{"formula": "MnAsO4", "sg": "Cmmm", "xc": "r²SCAN+U", "bulk elastic modulus [GPa]": 169}
{"formula": "HfMn3Rh4", "sg": "Im-3m", "xc": "r2SCAN", "bulk elastic modulus [GPa]": 185}
{"formula": "PdAg", "sg": "Fd-3m", "xc": "r2SCAN", "bulk elastic modulus [GPa]": 143}
{"formula": "Ba2CuN2", "sg": "I4/mmm", "xc": "r2SCAN", "bulk elastic modulus [GPa]": 64}